Calculated properties

SrGa2S4 (strontium gallium sulfide) (space group Cccm) / G0W0 with the Bethe-Salpeter equation (from r²SCAN) / energy of the lowest direct exciton by G0W0 and the Bethe-Salpeter equation 4.35 eV / calculated binding energy of the exciton that the optical gap counts 0.30 eV